Calculated properties

tricarbonyl(2,3-dimethylbutadiene)ruthenium adsorbed on hydroxylated anatase TiO2(001), with 4.7 terminal OH per nm², molecularly adsorbed at 0.78 per nm² by r2SCAN+rVV10 (remark: not checked against measurements; the real surface's reconstruction is left out) → adsorption energy (negative if bound) -0.79 eV
TaCl₅ on the bare iridium (111) surface, molecularly adsorbed at 0.98 per nm² by vdW-DF2 (remark: the same calculation in r2SCAN+rVV10 missed its lab check) → adsorption energy (negative if bound) -0.99 eV
N,N'-di-tert-butylacetamidine adsorbed on bare Cu(111), coverage 0.67 per nm², intact by rev-vdW-DF2 (remark: the same calculation in r2SCAN+rVV10 missed its lab check) → adsorption energy (negative if bound) -0.76 eV
surface-bound Al(CH$_{3}$CH(CH$_{2}$)CH$_{3}$)2(acac) on IrAl(110) terminated by both aluminum and iridium atoms, acac: acetylacetonate by optB88-vdW//rev-vdW-DF2 (remark: the same calculation in rev-vdW-DF2 missed its lab check) → adsorption energy E_ads (negative = bound) -1.98 eV, formation energy w.r.t. Al(s) + CH₄(g) + H₂O(g) + H₂(g) 6.15 eV
MeNH2 adsorbed on Si(111), with one H on each top Si atom, molecularly adsorbed at 0.87 per nm² by RPA@PBEsol//r2SCAN+rVV10 (remark: not checked against measurements) → adsorption energy (negative if bound) -0.13 eV
CF₄/(2×1)-O/W(110) with half a monolayer of threefold-site O, molecularly adsorbed at 0.88 per nm² by r2SCAN+rVV10 (remark: not checked against measurements) → adsorption energy (negative if bound) -0.26 eV
SiMe2(NMe2)2 adsorbed on amorphous SiO2 with 4.1 Si-CH3 per nm², coverage 0.69 per nm², intact by r2SCAN+rVV10 (remark: not checked against measurements; one small patch, and a learned potential made the glass) → adsorption energy (negative if bound) -0.63 eV
SiF₄ adsorption on TiN(111) carrying a complete O overlayer in the positions of the next N plane, molecularly adsorbed at 1.08 per nm² by rev-vdW-DF2 (remark: not checked against measurements; an idealized termination) → adsorption energy (negative if bound) -0.23 eV
OH/β-Si₃N₄(0001) with 6.0 NH₂ and 6.0 NH per nm², molecularly adsorbed at 0.67 per nm² by HSE06-D3//r2SCAN+rVV10 (remark: not checked against measurements; the program warned about an electronic state; a self-trapped state could be lower; the gap nearly closes, so it's sensitive to the cell and method) → adsorption energy (negative if bound) -0.14 eV
cyclo[CH2CH2CH2CH2CH2] adsorbed on Si-terminated ZrSi2(021) (axes c < a < b) by optB88-vdW//rev-vdW-DF2 (remark: the same calculation in rev-vdW-DF2 missed its lab check) → adsorption energy E_ads (negative = bound) -0.50 eV, formation energy ΔE_f with respect to gaseous CH₄ and H₂ 2.98 eV
TiCl₄ on an AlN(101̄0) slab terminated by one NH₂ per top Al atom and one H per top N atom, molecularly adsorbed at 1.08 per nm² by RPBE-D3//r2SCAN+rVV10 (remark: not checked against measurements) → adsorption energy (negative if bound) -1.62 eV
AlMe2(OiPr) adsorbed on bare Ge(100), with buckled dimers (p(2×2)), molecularly adsorbed at 0.78 per nm² by ωB97M-V//r2SCAN+rVV10 (remark: the same calculation in r2SCAN+rVV10 missed its lab check; counts from the monomer, though the vapour can be largely dimers) → adsorption energy (negative if bound) -2.17 eV
N₂ on fluorinated alpha-Al₂O₃(0001) with 15.3 bridge-bonded F per nm², molecularly adsorbed at 0.73 per nm² by r2SCAN+rVV10 (remark: not checked against measurements) → adsorption energy (negative if bound) -0.10 eV
trimethyl(pyrrolidino)silane adsorbed on Si0.5Ge0.5(100)-(2×1), with one H on each dimer atom, coverage 0.82 per nm², intact by r2SCAN+rVV10 (remark: not checked against measurements; one random arrangement of the alloy) → adsorption energy (negative if bound) -0.52 eV
NEt3 adsorbed on Ru(0001), with a full layer of H in fcc hollows, molecularly adsorbed at 0.99 per nm² by rev-vdW-DF2 (remark: not checked against measurements; at best metastable, as a reacted form is lower in r2SCAN+rVV10) → adsorption energy (negative if bound) -0.57 eV
SiH3(NMe2) adsorbed on bare monoclinic ZrO2(-111), molecularly adsorbed at 0.75 per nm² by ωB97M-V//r2SCAN+rVV10 (remark: not checked against measurements) → adsorption energy (negative if bound) -1.81 eV
GaCl₃ adsorption on fluorinated bixbyite In₂O₃(111), F coverage 10.1 nm⁻², molecularly adsorbed at 0.56 per nm² by ωB97M-V//r2SCAN+rVV10 (remark: not checked against measurements; one of several forms of this termination; counts from the monomer, though the vapour can be largely dimers; a bond of the surface opens) → adsorption energy (negative if bound) -2.14 eV
SiBr₂Cl₂ adsorbate on NbSi₂(101̄2), Si-terminated by RPBE//rev-vdW-DF2 (remark: the same calculation in rev-vdW-DF2 missed its lab check) → adsorption energy E_ads (negative = bound) 0.25 eV, E_f (vs. HCl(g), SiH₄(g), HBr(g), H₂(g)) -2.43 eV
O₃ adsorbate on a fluorinated m-HfO₂(1̄11) slab, 18.3 F atoms/nm², molecularly adsorbed at 0.76 per nm² by RPBE-D3//r2SCAN+rVV10 (remark: not checked against measurements; the surface is metastable, as it has a lower form) → adsorption energy (negative if bound) -0.03 eV
CHCNH₂/NiSi(111) with mixed Ni/Si termination by RPBE//rev-vdW-DF2 (remark: the same calculation in rev-vdW-DF2 missed its lab check) → adsorption energy E_ads (negative = bound) -2.48 eV, energy of formation from CH₄(g), NH₃(g) and H₂(g) 2.77 eV
hexafluorobutadiene adsorbed on bare RuAl(110), molecularly adsorbed at 1.00 per nm² by rev-vdW-DF2 (remark: the same calculation in r2SCAN+rVV10 missed its lab check; at best metastable, as a reacted form is lower in r2SCAN+rVV10) → adsorption energy (negative if bound) -2.45 eV
surface-bound Rh(C₂H₄)₂(acac) on Rh(111), acac: acetylacetonate by RPBE//rev-vdW-DF2 (remark: the same calculation in rev-vdW-DF2 missed its lab check) → adsorption energy E_ads (negative = bound) 0.47 eV, formation energy w.r.t. Rh(s) + CH₄(g) + H₂O(g) + H₂(g) 11.74 eV
C2H4 adsorbed on hydroxylated rutile SnO2(110), with 4.7 terminal OH and 4.7 bridging OH per nm², coverage 0.78 per nm², intact by ωB97M-V//r2SCAN+rVV10 (remark: not checked against measurements; depends on the slab's thickness) → adsorption energy (negative if bound) -0.28 eV
MoCl₅ adsorbed on the Mo(110) surface precovered with 10.7 × 10^14 O atoms/cm², slab cell with a surface area of 1.12 nm² by rev-vdW-DF2 (remark: this method missed its lab check on clean surfaces; the layer rearranges into a higher form than its reference, and a lower one may exist; it may split as it lands; the layer has a lower arrangement that the search missed) → adsorption energy E_ads (negative = bound) -2.73 eV
F/monolayer WS₂ (freestanding), areal density of adsorbates: 0.72 nm⁻² by rev-vdW-DF2//r2SCAN+rVV10 (remark: not checked against measurements) → adsorption energy (negative if bound) -1.66 eV, E(adsorbate/surface) − E(surface) − ½E(F₂) -0.48 eV
HCl on C(111):H (diamond, one H per topmost C), molecularly adsorbed at 1.14 per nm² by r2SCAN+rVV10 (remark: not checked against measurements) → adsorption energy (negative if bound) -0.14 eV
CO/H:4H-SiC(0001), with each top-layer Si bonded to a single H, molecularly adsorbed at 1.02 per nm² by RPBE-D3//r2SCAN+rVV10 (remark: not checked against measurements) → adsorption energy (negative if bound) -0.10 eV
AlMe3 adsorbed on a free monolayer of MoS2, with one top S in 16 missing, molecularly adsorbed at 0.72 per nm² by r2SCAN+rVV10 in VASP (remark: not checked against measurements; counts from the monomer, though the vapour can be largely dimers) → adsorption energy (negative if bound) -0.66 eV